Computed values

r2SCAN+rVV10 gives perovskite BaTiO3:In,Ta (1 In_Ti + 1 Ta_Ti per 8 f.u.) (energetically most favorable arrangement found, stress-free monoclinic cell (Cm)) (remark: not checked against measurements) a mean bond length of In of 2.139 Å, a shortest bond of In of 2.134 Å, an effective coordination number of In of 6, a largest displacement of In from its ideal site of 0.04 Å and a largest displacement of O from its ideal site of 0.14 Å.